First-principles data

With DFT-r2SCAN, we obtain for ordered W0.25Mo0.75 (No. 10) a mean vibrational wavenumber of the W sublattice of 150 cm⁻¹ and a mean vibrational wavenumber of the Mo sublattice of 201 cm⁻¹.
Calculations on orthorhombic SiAs2 (Pbam) with r2SCAN+rVV10 yield a mean vibrational wavenumber of the Si sublattice of 340 cm⁻¹ and a mean vibrational wavenumber of the As sublattice of 167 cm⁻¹.
With DFT-r2SCAN, we obtain for LiTaO3 (P-1) a mean vibrational wavenumber of the Li sublattice of 331 cm⁻¹, a mean vibrational wavenumber of the Ta sublattice of 178 cm⁻¹ and a mean vibrational wavenumber of the O sublattice of 470 cm⁻¹.
With r2SCAN+rVV10, we obtain for tin disulfide (No. 166) a mean vibrational wavenumber of the Sn sublattice of 140 cm⁻¹ and a mean vibrational wavenumber of the S sublattice of 247 cm⁻¹.
Calculations on TiGeSb (No. 129) with DFT-r2SCAN yield a mean vibrational wavenumber of the Ti sublattice of 228 cm⁻¹, a mean vibrational wavenumber of the Ge sublattice of 166 cm⁻¹ and a mean vibrational wavenumber of the Sb sublattice of 121 cm⁻¹.
Calculations on sulphotsumoite (Bi3Te2S) with r2SCAN+rVV10 yield a phonon band center of 95 cm⁻¹, a Θ_D from the first moment of the phonon DOS of 182 K, a widest gap in the phonon density of states of 0 cm⁻¹, a ZPVE of 17.6 meV atom⁻¹ and an isochoric specific heat capacity (298 K) of 0.160 kJ/(kg K).
Calculations on MgP6N12H4 (Cmce) with DFT-r2SCAN yield a mean vibrational wavenumber of the Mg sublattice of 247 cm⁻¹, a mean vibrational wavenumber of the P sublattice of 589 cm⁻¹, a mean vibrational wavenumber of the N sublattice of 672 cm⁻¹ and a mean vibrational wavenumber of the H sublattice of 1664 cm⁻¹.
With DFT-r2SCAN, we obtain for Na3Li3Sc2F12 (Ia-3d) a mean vibrational wavenumber of the Na sublattice of 163 cm⁻¹, a mean vibrational wavenumber of the Li sublattice of 455 cm⁻¹, a mean vibrational wavenumber of the Sc sublattice of 312 cm⁻¹ and a mean vibrational wavenumber of the F sublattice of 269 cm⁻¹.
Calculations on CsRbWS4 (P21/m) with r2SCAN+rVV10 yield a mean vibrational wavenumber of the Cs sublattice of 54 cm⁻¹, a mean vibrational wavenumber of the Rb sublattice of 76 cm⁻¹, a mean vibrational wavenumber of the W sublattice of 159 cm⁻¹ and a mean vibrational wavenumber of the S sublattice of 231 cm⁻¹.
Calculations on BaGeTeO6 (No. 188) with DFT-r2SCAN yield a mean vibrational wavenumber of the Ba sublattice of 102 cm⁻¹, a mean vibrational wavenumber of the Ge sublattice of 278 cm⁻¹, a mean vibrational wavenumber of the Te sublattice of 259 cm⁻¹ and a mean vibrational wavenumber of the O sublattice of 473 cm⁻¹.
Calculations on Sn5Se4 (No. 14) with r2SCAN+rVV10 yield a mean vibrational wavenumber of the Sn sublattice of 94 cm⁻¹ and a mean vibrational wavenumber of the Se sublattice of 123 cm⁻¹.
Calculations on CdInSbS (R3m) with r2SCAN+rVV10 yield a phonon band center of 139 cm⁻¹, a Θ_D from the first moment of the phonon DOS of 267 K, a widest gap in the phonon density of states of 37 cm⁻¹, a ZPVE of 25.9 meV atom⁻¹ and an isochoric specific heat capacity (298 K) of 0.250 kJ/(kg K).